{"formula": "TaNb14Mo", "sg": "P4/mmm", "case": "neutral Mo-on-Nb antisite (site 4 of 5), 32-atom cell", "xc": "r2SCAN", "DOS near EF (about ±0.4 eV) [states/eV per atom]": 1.256}
{"formula": "ZrCuGe2", "sg": "P4/nmm", "xc": "r2SCAN", "cell parameter a [Å]": 3.785, "c-axis length [Å]": 9.212}
{"formula": "Ni3CuAl6", "sg": "P3m1", "xc": "r²SCAN+rVV10", "formation energy from the elements [eV atom⁻¹]": -0.55}
{"formula": "NbCo4Cu", "sg": "F-43m", "case": "Zn_Co center, substituted fraction x = 1/16", "xc": "r2SCAN", "cell parameter a [Å]": 6.652, "avg. dopant–NN distance (6 neighbors) [Å]": 2.388, "atomic volume change ΔΩ/Ω0 [%]": 0.984}